Compound; Space group; System; Functional; Remark; Result
VNbO5; P4/nmm; -; DD-RSH-CAM; -; theoretical E_g 4.21 eV
Mg2MnPN4; Fmm2, no. 42; -; HSE06; -; heat of formation -0.72 eV per atom
CaLaInSn intermetallic; Amm2, no. 38; -; PBEsol; without LO-TO splitting; highest phonon wavenumber at q = 0 (without LO–TO splitting) 163 1/cm
potassium thallium arsenide K2TlAs; Amm2, no. 38; -; rSCAN; doubtful: it includes the strain energy of another functional's geometry; heat of formation -0.40 eV per atom
chromium tin sulfide CrSnS2; R-3m, no. 166; parallel spin alignment; HISS; -; "near-Fermi-level density of states (DOS, window half-width ≈ 0.4 eV) 0.133 states/eV per atom; spin polarization near the Fermi level 16.83 %; largest single-site spin moment (m_max) 2.770 μ_B"
strontium lutetium ruthenium oxide Sr2LuRuO6; P4/mmm, no. 123; -; PBEsol; "not the ground state; doubtful"; spin polarization near the Fermi level 47.89 %
Cu3Pt2Ni; P3m1; -; HSE06; -; "near-Fermi-level density of states (DOS, window half-width ≈ 0.2 eV) 0.299 states/eV per atom; spin polarization near the Fermi level -6.12 %; largest single-site spin moment (m_max) 1.281 μ_B"
ZrPdPb intermetallic; F-43m, no. 216; lattice fixed to that of TiPdPb; LDA; -; "Voigt–Reuss–Hill shear modulus 67.00 GPa; Hill-averaged Young's modulus 179.8 GPa; elastic stiffness coefficient c11 271.6 GPa; elastic stiffness coefficient c12 148.2 GPa; elastic stiffness coefficient c44 70.78 GPa; ν_VRH 0.342"
lanthanum chromium ruthenium phosphide La2CrRu3P4; P-4m2, no. 115; -; r2SCAN; -; "mass density 7.340 g cm⁻³; mean distance to the closest neighbouring atom 2.556 Å; a-axis lattice constant 4.211 Å; unit-cell edge length c 9.659 Å; mean first-shell distance at the Ru site 2.409 Å"
strontium nickel hydride SrNiH6; R-3m, no. 166; -; DSH; -; theoretical E_g 3.76 eV
Y2CuZn4Ga3 intermetallic; P-4m2, no. 115; -; r2SCAN+SOC; -; near-Fermi-level density of states (DOS, window half-width ≈ 0.2 eV) 0.308 states/eV per atom
CaAg2PbSSe3; P1, no. 1; -; r2SCAN; doubtful: it includes the strain energy of another functional's geometry; heat of formation -0.66 eV per atom
Ca2NiCu3Ga4 intermetallic; P-4m2, no. 115; -; PBEsol; doubtful; near-Fermi-level density of states (DOS, window half-width ≈ 0.2 eV) 0.450 states/eV per atom
hafnium niobium tin sulfide HfNbSnS6; Cm, no. 8; -; rev-vdW-DF2; -; average of the 6 shortest interatomic distances from the Nb site 2.490 Å
aluminum niobium oxide AlNbO4; P21212, no. 18; +1% equibiaxial strain in (100); PBEsol; without LO-TO splitting; highest phonon wavenumber at q = 0 (without LO–TO splitting) 812 1/cm
cadmium mercury zinc selenide CdHgZn2Se4; Pm, no. 6; -; PBEsol; -; volume per atom 25.3 Å3/atom